PBEsol gives neutral W on the Mo site (W_Mo) in trigonal MoW3TaN5 (P3m1) (40-atom cell) an electronic DOS in a window of about ±0.4 eV centered on the Fermi energy of 0.443 states/eV per atom.
r2SCAN gives tetragonal Rh11PtNb4 (I4/mmm) (remark: doubtful: the average over energy may be far from the value at the Fermi level itself, and can even change the other way) an electronic DOS in a window of about ±0.4 eV centered on the Fermi energy of 0.576 states/eV per atom.
HSE06 gives tetragonal Ga4Pd3Y (P4/mmm) an electronic DOS in a window of about ±0.4 eV centered on the Fermi energy of 0.400 states/eV per atom.
WC predicts that As substituting for Si (As_Si) in tetragonal GaIr2Sr2Si (P4mm) (1 in 4) has an electronic DOS in a window of about ±0.4 eV centered on the Fermi energy of 0.510 states/eV per atom.
optB86b-vdW gives Si substituting for Bi (Si_Bi) in monoclinic GeBiTe3 (P21/m) (12.5% Si) an electronic DOS in a window of about ±0.4 eV centered on the Fermi energy of 0.516 states/eV per atom.
LDA predicts that Pt substituting for Ni (Pt_Ni) in rhombohedral NiLi2O6I (R3) (1 in 4) has an electronic DOS in a window of about ±0.4 eV centered on the Fermi energy of 0.387 states/eV per atom, a spin polarisation of the electronic states near the Fermi level of 8.14 %, a M_tot per cell of 4.675 μB and a largest local magnetic moment (spin contribution) of 1.084 μB.
PBEsol gives tetragonal In2Au4SbBi (I4/mmm) (remark: doubtful: it relaxed to a cell whose proportions differ from the given one's by over 8%) an electronic DOS in a window of about ±0.4 eV centered on the Fermi energy of 0.416 states/eV per atom.
HSE06 gives Hf substituting for Ta (Hf_Ta) in tetragonal Zn2Cu3Ta (P4/mmm) (1 in 4) an electronic DOS in a window of about ±0.4 eV centered on the Fermi energy of 0.364 states/eV per atom.